Computed values

Compound; Case; Theory; WBI(Sc–F, forming)
the first transition state in the aqueous cleavage of the Sc-N bond of Sc(OH)2(H2O)-NHSc(OH)2(H2O) (a cluster model of ScN) by HF; "3 further explicit waters, etchant at 1 mol/L, a path on which the metal first binds the new group; at this point: Sc-F forms"; ωB97M-V/SMD//B3LYP-D4; 0.12